First-principles data

| Compound | Symmetry | System | Method | Remark | E_surf [J/m²] |
|---|---|---|---|---|---|
| KAuO2 | Cmcm | (100) surface, 10.8 Å film | HSE06 | - | 0.20 |
| Ti2Cu3Si | P6_3/mmc | (10-10)-oriented surface, 8.4 Å thick | PET-OMat-S (machine-learned potential) | - | 1.87 |
| BaAgGa3 | I4mm | (100) surface, 9.0 Å film | HSEsol | doubtful: it includes the strain energy of another functional's geometry | 0.82 |
| HfTiMoCu | P4mm | (110)-oriented surface, 6.9 Å thick | r²SCAN+SOC | - | 2.13 |
| VMoRu | P4/nmm | (110)-oriented surface, 8.5 Å thick | SOGGA | doubtful: it includes the strain energy of another functional's geometry | 2.96 |
| CaPdAgSi2 | I-4m2 | (100) surface, 4.2 Å film | r2SCAN | - | 1.06 |
| MgLa2Y | I-4m2 | (100)-oriented surface, 7.4 Å thick | PBEsol | - | 0.90 |
| Co4Zn | I4/m | (110)-oriented surface, 7.8 Å thick | PBEsol | - | 2.93 |
| CaTi2Ga4 | I4/mmm | (100)-oriented surface, 10.2 Å thick | r2SCAN | - | 1.49 |
| Cd2SnGeP4 | I-4 | (100)-oriented surface, 8.7 Å thick | PBEsol | - | 0.75 |
| Ti2IrSi2 | C2/m | (010) surface, 3.9 Å film | PET-OMAD-S (machine-learned potential) | - | 2.30 |
| L10 AuCu | P4/mmm | (101)-oriented surface, 11.1 Å thick | HSE06 | doubtful: it includes the strain energy of another functional's geometry | 1.01 |